With r²SCAN+rVV10, we obtain for W<sub>2</sub>Mo<sub>2</sub>SSe<sub>7</sub> (P3m1) (+0.5% (0001) biaxial strain) a strain component in the direction normal to (0001) of -0.229 %.
With r2SCAN, we obtain for Pb<sub>4</sub>SrTe<sub>5</sub> (R-3m) (-1.6% (0001) biaxial strain) a strain component in the direction normal to (0001) of 1.612 %.
Calculations on Pb<sub>2</sub>Se<sub>3</sub> (R-3c) (+0.5% (0001) biaxial strain) with r²SCAN+rVV10 yield a strain component in the direction normal to (0001) of -0.670 %.
Calculations on WSe<sub>2</sub> (P-6m2) (+1.5% (0001) biaxial strain) with HSE06+D3 yield a strain component in the direction normal to (0001) of -0.535 %.
With PBEsol, we obtain for Ba<sub>6</sub>Re<sub>2</sub>N<sub>6</sub>O (R-3) (+0.8% (0001) biaxial strain) a strain component in the direction normal to (0001) of -0.652 %.
Calculations on WAu<sub>5</sub> (P-62m) (-1.2% (0001) biaxial strain) with r2SCAN yield a strain component in the direction normal to (0001) of 1.213 %.
Calculations on FeCo<sub>3</sub>Ni<sub>3</sub> (P6<sub>3</sub>/m) (-3.6% (0001) biaxial strain) with PBEsol yield a strain component in the direction normal to (0001) of 2.099 %.
With r2SCAN, we obtain for Sc<sub>4</sub>PdNi<sub>3</sub> (R-3m) (-1% (0001) biaxial strain) a strain component in the direction normal to (0001) of 0.963 %.
Calculations on ZrSeTe (P3m1) (-1.2% biaxial strain in the (0001) plane) with r²SCAN+rVV10 yield a strain component in the direction normal to (0001) of 0.653 %.
Calculations on Ba<sub>2</sub>PbTe<sub>3</sub> (P-3m1) (-1% (0001) biaxial strain) with HSE06 yield a strain component in the direction normal to (0001) of 1.009 %.
With HSE06, we obtain for Cd3Hg2ZnTe6 (P3m1) (+2.4% biaxial strain in the (0001) plane) a strain component in the direction normal to (0001) of -1.575 %.
Calculations on InBiS2 (R-3m) (+0.8% biaxial strain in the (0001) plane) with r2SCAN yield a strain component in the direction normal to (0001) of -0.245 %.
With r2SCAN, we obtain for Ti3Nb2V2N7 (R3m) (+2.25% biaxial strain in the (0001) plane) a strain component in the direction normal to (0001) of -2.105 %.
Calculations on Ga2TeSe (P63mc) (-1.6% biaxial strain in the (0001) plane) with r²SCAN+D3(BJ) yield a strain component in the direction normal to (0001) of 0.805 %.
Calculations on Mo<sub>2</sub>Si (P-31m) (-1.5% (0001) biaxial strain) with r2SCAN yield a strain component in the direction normal to (0001) of 2.040 %.
With rev-vdW-DF2, we obtain for Cr3MnSe8 (R-3m) (-4.5% biaxial strain in the (0001) plane) a strain component in the direction normal to (0001) of 4.666 %.
Calculations on AlGa3AsSb3 (P3m1) (+2% biaxial strain in the (0001) plane) with r2SCAN yield a strain component in the direction normal to (0001) of -0.715 %.
Calculations on W2Mo2Se3Te5 (P3m1) (-1.5% biaxial strain in the (0001) plane) with r²SCAN+rVV10 yield a strain component in the direction normal to (0001) of 0.759 %.
With r²SCAN+rVV10, we obtain for C2GeSi (R3m) (-2% biaxial strain in the (0001) plane) a strain component in the direction normal to (0001) of 0.253 %.
Calculations on Cr<sub>2</sub>TiW<sub>2</sub>N<sub>5</sub> (P3m1) (+2% (0001) biaxial strain) with PBEsol yield a strain component in the direction normal to (0001) of -0.704 %.
Calculations on ordered Ge<sub>1.5</sub>Si<sub>1.5</sub>N<sub>4</sub> (R3) (-1.5% (0001) biaxial strain) with PBEsol yield a strain component in the direction normal to (0001) of 0.769 %.
With HSE06+D3, we obtain for La<sub>2</sub>SnBr<sub>2</sub> (R-3m) (-1% (0001) biaxial strain) a strain component in the direction normal to (0001) of 0.917 %.
With r2SCAN, we obtain for Cd2Hg2STe3 (P3m1) (+0.5% biaxial strain in the (0001) plane) a strain component in the direction normal to (0001) of -0.388 %.
With PBEsol, we obtain for RuCo<sub>3</sub>GeSi<sub>3</sub> (R3) (-2% (0001) biaxial strain) a strain component in the direction normal to (0001) of 1.711 %.